Simulation summary

the gas-phase abstraction Nb(CH3)3Cl2 + OH → Nb(CH2)(CH3)2Cl2 + H2O
functional: ωB97X-D3(BJ)
remark: a species has a lower, rearranged form
Hirshfeld stockholder charge on the first product's niobium atom: 0.76 e